Calculated properties

HISS run on Sr2Cd11C13N26 in #2, far configuration (remark: doubtful: it includes the strain energy of another functional's geometry) finished: interaction energy of the pair (negative for attraction) = -0.055 eV